First-principles data

AgIn5, (010)-oriented slab, about 13 Å thick / DFT (PBEsol) / unit cell dimension a: 4.525 Å / lattice parameter b: 4.529 Å / avg. NN distance r_NN: 3.153 Å / vertical height h between the lowest and highest atoms: 11.44 Å
LaH2Cl (R-3m), free-standing 2D crystal, 3 layers / PBEsol+D3 / E_vac − E_VBM: 5.87 eV